We ran LAK on r2SCAN geometries on an In atom (bonded to 5 O; 2.60 Å from the defect) at two interstitial H from a split H2 (charge 0; as one H on metal and a hydroxyl; the metals nearest to either H are Zn at 1.7 Å, Zn at 1.8 Å, Zn at 2.2 Å, In at 2.6 Å and In at 2.8 Å) in In-Ga-Zn oxide (amorphous, 2:1:3 metal atomic ratio) (remark: such values missed their lab check, which had only other elements; a learned potential made the glass; the sign means little, as η is near 1) and found that its quadrupole coupling C_Q of ¹¹⁵In is -195 MHz. When the etch step F(g) → F (on the site's own Ge), with the surface's Ge-Ge parted (the first reaction of F• near the Ge-Ge back bond of (*Ge)(*GeF)GeF2; once the site has reacted with 1 F2) on Ge(110) capped by a monolayer of F, one on each topmost Ge (1.36 nm² cell) is calculated with HSE06-D3(BJ)//r2SCAN+rVV10 with a ωB97M-V cluster correction (remark: not checked against measurements), the reaction energy (from the separated reactants to the product) is -3.22 eV. We ran PBE0-D3(BJ)/SMD//B3LYP-D4 with no outer waters on the aqueous conversion of [Fe(C6H5O7)(OH)(H2O)2]²⁻ (octahedral, quintet, ligand bound by 1 alcohol OH and 2 carboxyl O, protonated at coordinated alcohol O) to [Fe(C6H5O7)(OH)(H2O)3]²⁻ (octahedral, quintet, ligand bound by 1 alcohol OH and 1 carboxyl O, protonated at coordinated alcohol O) (balanced by liquid water; ligand, in any protonation state: citrate) (remark: not checked against measurements) and found that its standard Gibbs energy change at 25 °C is 27.7 kJ/mol. We ran rev-vdW-DF2 on the elementary step *SiOC(CF3)(CHC(CF3)(O)) → *hfac + *Si over Rh(100) (hfac: hexafluoroacetylacetonate) (remark: the barrier may be too low, as DFT didn't follow the whole path) and found that its O-Si distance in the transition state (breaking bond) is 2.29 Å, its magnitude of the transition state's imaginary frequency (rigid slab) is 45 cm-1, its net Bader charge on the adsorbate in the transition state is -0.14 e and its zero-point correction to the forward barrier is -0.05 eV.